formula  symmetry  system  functional  remark  result
SbTe  P-3m1, trigonal  -  HSE06 + spin-orbit coupling  -  equilibrium electron-hole pair density of the undoped crystal at 300 K 1.3e+19 cm^-3; equilibrium electron-hole pair density of the undoped crystal at 600 K 2.8e+19 cm^-3; equilibrium electron-hole pair density of the undoped crystal at 900 K 5.1e+19 cm^-3
zinc manganese aluminum selenide ZnMnAl4Se8  P-4, tetragonal  -  r2SCAN+rVV10  -  single-axis rms displacement u_rms (Zn, 0 K) 0.049 angstrom; single-axis rms displacement u_rms (Mn, 0 K) 0.051 angstrom; single-axis rms displacement u_rms (Al, 0 K) 0.052 angstrom; single-axis rms displacement u_rms (Se, 0 K) 0.044 angstrom
yttrium germanide YGe3  Cmcm, orthorhombic  Ge 3d core level, reference: germanium, in space group 227  r2SCAN meta-GGA  -  core-electron binding energy (CEBE) measured from the Fermi level 28.71 eV; shift in binding energy -0.65 eV; initial-state contribution to the core-level shift -0.34 eV; screening contribution to ΔEB -0.32 eV
La-Mg-Zn compound LaMg8Zn4  I4/mmm, tetragonal  -  r2SCAN meta-GGA  -  total e–ph coupling constant 0.25; share of the total EPC constant due to the three lowest-frequency phonon branches 22 %; superconducting Tc 0.00 K; superconducting critical temperature Tc (anisotropic calculation) 0.00 K; electronic heat capacity coefficient renormalised by electron-phonon coupling 11 mJ/(K² mol of formula units); spin-summed Fermi-level DOS 0.28 per eV per atom
CuPtF6  P-1  at 600 K  r2SCAN meta-GGA  -  size of cubic forces relative to harmonic forces in per cent for classical thermal motion 25; percentage share of four-phonon interactions in the scattering of heat-conducting phonons 17; percentage of κ_lat carried by phonon coherences 32
indium niobium fluoride InNbF6  Fm-3m, cubic  -  r2SCAN meta-GGA  has imaginary modes  maximum imaginary frequency in the phonon spectrum (given as negative) -31 cm^-1; max. phonon frequency 671 cm^-1; ωLO,max at Γ 671 cm^-1
BaLaCrO4  I4mm  -  r2SCAN+U and HSE06  signs depend on the cell's orientation  piezoelectric coefficient d15 14.4 pC/N; piezoelectric coefficient d31 0.6 pC/N; piezoelectric coefficient d33 -0.3 pC/N
potassium copper vanadium sulfide K2CuVS4  Fddd, orthorhombic  evaluated at temperature T = 300 K  r2SCAN+rVV10  -  median heat-carrier speed in the most thermally conductive direction 2.1 km s⁻¹; median lifetime of heat-carrying phonons along the direction of highest thermal conductivity 2.5 ps